Compound & Symmetry & System & Theory & Calculated minimum direct energy gap [eV] & experiment \\
\hline
NaBeAs & P63/mmc & started as P63/mmc & PBEsol & 1.257 & - \\
MgO & Fm-3m & - & GW (G₀W₀@PBEsol) & 7.366 & band gap = 7.67 eV (ground-state structure, not zinc-blende; at Γ) \\